At the DFT (r2SCAN) level, LiH3SO (space group C2/m) (remark: doubtful: it includes the strain energy of another functional's geometry) shows an energy of mixing from LiH3O2 and LiH3S2 in the C2/m structure of 79.63 meV/atom.